1. monoclinic K2Sb2(SO4)F6 (space group P21/c), 121Sb Mössbauer effect: r²SCAN average isomer shift relative to InSb -6.06 mm/s
2. monoclinic SrMg5Br12 (space group C2/m): r²SCAN+rVV10 average volume per atom 28.1 A^3/atom
3. rhombohedral PmPuO4 (space group R-3m): r²SCAN shifted to the HSE06 gap refractive index n (λ → ∞) 2.33, optical dielectric constant 5.43, refractive index at 589 nm 2.46, long-wavelength Δn 0.059, 589 nm birefringence 0.031, ν_d 11
4. orthorhombic Cs5NbS4Br2 (space group Amm2): r²SCAN+rVV10 number of 5p electrons per cesium atom in filled states 6.0, occupied Cs 5p band centre relative to the VBM -7.51 eV, number of 4d electrons per niobium atom in filled states 3.8, number of 3p electrons per sulfur atom in filled states 4.9, occupied S 3p band centre relative to the VBM -1.11 eV, number of 4p electrons per bromine atom in filled states 5.8